Calculated properties

| crystal | symmetry | case | method | result |
|---|---|---|---|---|
| ordered Ge0.5Si0.5O2 | Cmmm, No. 65 | ε_[100] = +2%, uniaxial | DFT (r2SCAN) | theoretical lowest direct band-gap energy E_dir 3.864 eV |
| Ag5CuSn2 | Pm | -0.5% uniaxial strain along [100] | DFT (PBEsol) | lattice constant a 5.021 angstrom; cell length b 4.712 angstrom; length of lattice vector c 5.908 angstrom; volumetric mass density 9.982 g/cm^3; mean NN distance 2.844 angstrom; minimum first-shell distance around Sn 2.813 angstrom |
| ordered In0.25Ga0.75Se | Cm, No. 8 | - | optB88-vdW | reciprocal of the direction-averaged inverse hole effective mass 0.197 mₑ |
| MoZrSr3O7 | I4mm, No. 107 | - | MACE-MPA-0 (machine-learned potential) | volume per atom 14.9 Å³ per atom |